{"compound": "GeS2 with an amorphous structure", "system": "reaction S-S + NH3 → S-NH2 + H-S of one molecule with one S-S bond, at one 2.06 Å bond picked as typical, with the attacked S bonded to 1 S and 1 Ge, and the leaving S to 1 S and 1 Ge at an angle of 94° to the bond, with the molecule beside it, before it reacts", "method": "r²SCAN+rVV10", "remark": "a learned potential made the glass; other bonds change too", "S–S distance between the attacked center and the leaving atom [angstrom]": 2.05, "S–N distance (attacked atom to the molecule's N) [angstrom]": 3.06, "d(N_molecule–H_transferred) [angstrom]": 1.02, "d(S_leaving–H_transferred) [angstrom]": 2.54}